CoGaGe (Pnma) / r²SCAN / cobalt 3d density of states at the Fermi energy per eV per cobalt atom: 1.08 / gallium 4s density of states at the Fermi energy per eV per gallium atom: 0.077 / gallium 4p density of states at the Fermi energy per eV per gallium atom: 0.25 / germanium 4s density of states at the Fermi energy per eV per germanium atom: 0.076 / germanium 4p density of states at the Fermi energy per eV per germanium atom: 0.30
Ca2CoSi (Fmm2) / r²SCAN+rVV10 / average Bader volume of Ca: 25.1 Å3 / average Bader volume of Co: 27.6 Å3 / average Bader volume of Si: 25.2 Å3
Sr7H12Cl2 (P-6) / r²SCAN shifted to the HSE06 gap / static refractive index n(0): 1.86 / optical permittivity ε_opt: 3.47 / refractive index at 589 nm: 1.91 / long-wavelength birefringence: 0.019 / Δn at 589 nm: 0.025 / Abbe no.: 25
Ba4GeSiS8 (Pmc21) / r²SCAN+rVV10 / per-atom electron population of the occupied S(3p) states: 5.0 / mean energy of the filled sulfur 3p states measured from the valence band edge: -1.73 eV
Na2(SH)(SeH) (Pmc21) / r²SCAN shifted to the HSE06 gap / direct optical absorption onset E_onset at 1 μm⁻¹: 4.03 eV / theoretical absorption threshold measured from the band-gap energy: 0.23 eV / direct optical absorption onset E_onset at 10 μm⁻¹: 5.58 eV / 589 nm absorption coefficient due to k-conserving transitions: 0.00 per μm / ideal PCE at 0.5 μm absorber thickness (direct transitions only): 0.0 %
RbNaSnF6 (P-31c) / r²SCAN / in-plane electron effective mass m*_ab: 0.72 m_e / conduction-band effective mass along c: 0.78 m_e
Hg2O2HBr (Cmmm) / r²SCAN + SOC / energy separation between the VBM and the split-off band: 0.46 eV / VB spin splitting: 0.00 meV / valence-band linear Rashba/Dresselhaus spin-splitting coefficient: 0.00 eV Å / spin-splitting energy ΔE (CB): 0.00 meV / spin-splitting parameter α of the conduction band: 0.00 eV Å
Ba3CaBi2O9 (Immm) / r²SCAN / hole mass along the a-axis: 1.3 m_e / hole effective mass along [001]: 3.5 m_e / hole effective mass along b: 31 m_e
Cs2Hg2UBr6 (C2/m) / r²SCAN+rVV10 shifted to the HSE06 gap / theoretical absorption threshold measured from the band-gap energy: 0.71 eV / direct optical absorption onset E_onset at 10 μm⁻¹: 3.44 eV / 589 nm absorption coefficient due to k-conserving transitions: 0.00 per μm / ideal PCE at 0.5 μm absorber thickness (direct transitions only): 3.9 %
C19H18FNO (P21) / r²SCAN+rVV10 / average Bader volume of C: 10.1 Å3 / average Bader volume of H: 6.4 Å3 / average Bader volume of O: 18.2 Å3 / average Bader volume of N: 13.7 Å3 / average Bader volume of F: 14.5 Å3
DyAlGe (Cmcm) / r²SCAN / volume: 20.1 Å³ per atom
V8CN2 (C2/m) / r²SCAN / volume: 11.2 Å³ per atom
Cu2AgZn2 (C2/m) / r²SCAN / E_form: -0.03 eV atom⁻¹
Y2Co3Si (R-3m) / r²SCAN / yttrium 4d density of states at the Fermi energy per eV per yttrium atom: 0.43 / cobalt 3d density of states at the Fermi energy per eV per cobalt atom: 0.39 / silicon 3p density of states at the Fermi energy per eV per silicon atom: 0.17
RbKMn2Br6 (C2/c) / r²SCAN+U+rVV10 / average electron effective mass: 0.52 m_e
Cs2PbI2Br2 (I4/mmm) / r²SCAN+rVV10 / in-plane electron effective mass m*_ab: 0.23 m_e / conduction-band effective mass along c: 3.3 m_e
Cs2CeMg3Cl12 (R-3m) / r²SCAN+rVV10 shifted to the HSE06 gap / theoretical absorption threshold measured from the band-gap energy: 0.38 eV / direct optical absorption onset E_onset at 10 μm⁻¹: 3.19 eV / 589 nm absorption coefficient due to k-conserving transitions: 0.00 per μm / ideal PCE at 0.5 μm absorber thickness (direct transitions only): 9.6 %
KTlMg2F6 (P4/mmm) / r²SCAN / ratio of bulk modulus to shear modulus: 1.70 / v_l: 5.23 km s⁻¹ / transverse elastic wave velocity v_t: 3.00 km s⁻¹ / mean acoustic wave velocity: 3.34 km s⁻¹ / Debye temperature: 421 K / κ_L,min: 1.1 W m⁻¹ K⁻¹
InGaRhS4 (Imma) / r²SCAN / CIE 1976 lightness: 58 / color coordinate a*: -3 / CIE b*: -4 / CIELAB chroma: 5
PdSbSe3 (P21/m) / r²SCAN+rVV10 / imaginary part of the interband dielectric function at 0.5 eV: 57 / imaginary part of the interband dielectric function at 0.75 eV: 32 / imaginary part of the interband dielectric function at 1 eV: 28 / imaginary part of the interband dielectric function at 1.25 eV: 20 / imaginary part of the interband dielectric function at 1.5 eV: 17 / imaginary part of the interband dielectric function at 2 eV: 22
Ba2Cu2CoO2S2 (I4/mmm) / r²SCAN / Cu NQCC (absolute value): 4.49 MHz / highest NQR transition frequency for Cu: 2.25 MHz / electric field gradient (EFG) V_zz at cobalt nuclei: -0.75 ×10²¹ V/m² / Co-site field-gradient asymmetry parameter: 0.30 / Co NQCC (absolute value): 7.62 MHz / highest NQR transition frequency for Co: 1.62 MHz
Ca2Pd4Ga5 (Fmmm) / r²SCAN / per-atom electron population of the occupied Pd(4d) states: 9.3 / DOS-weighted average of E − E_F over occupied Pd 4d states: -3.35 eV / per-atom electron population of the occupied Ga(4s) states: 1.1 / DOS-weighted average of E − E_F over occupied Ga 4s states: -6.75 eV / per-atom electron population of the occupied Ga(4p) states: 2.4 / DOS-weighted average of E − E_F over occupied Ga 4p states: -3.23 eV
Na4SrSb2 (R-3m) / r²SCAN+rVV10 / nearest-neighbour Na–Sb distance: 3.02 angstrom / nearest-neighbour Na–Sr distance: 3.57 angstrom
LaScCu2 (R-3m) / r²SCAN / absorption cross section per particle volume (C_abs/V) for a small sphere immersed in water, 400 to 700 nm: 22 μm²/μm³ / absorption cross section per particle volume (C_abs/V) for a small sphere immersed in water, 700 to 1350 nm: 5.7 μm²/μm³
K2F13 (P-1) / r²SCAN / opposite-spin valence band edge below the VBM: 0.00 eV / fully spin-polarised energy range at the bottom of the conduction band: 0.58 eV
KGaGeO4 (P31c) / r²SCAN / ⟨q_Bader⟩(K): 0.88 e / ⟨q_Bader⟩(Ga): 1.98 e / ⟨q_Bader⟩(Ge): 2.50 e / ⟨q_Bader⟩(O): -1.34 e
C15H13Cl3N3NdO (P-1) / r²SCAN+rVV10 shifted to the HSE06 gap / static refractive index n(0): 1.87 / optical permittivity ε_opt: 3.51 / refractive index at 589 nm: 1.95 / long-wavelength birefringence: 0.394 / Δn at 589 nm: 0.489 / Abbe no.: 13
Mg2VIr3 (Cmmm) / r²SCAN / density of electronic states at ε_F: 0.23 per eV per atom
NiPdNbTe3 (P21/m) / r²SCAN+rVV10 / mean imaginary dielectric constant ε₂ due to interband transitions at wavelengths of 800 to 2500 nm: 14
Ga8Al3 (C2/m) / r²SCAN / volume: 17.1 Å³ per atom
TiWRh6 (P4/mmm) / r²SCAN / resistivity × MFP, worst axis: 10.2 ×10⁻¹⁶ Ω m²
Na2CeSnI8 (P2/m) / r²SCAN+rVV10 / cerium site moment: 0.80 μ_B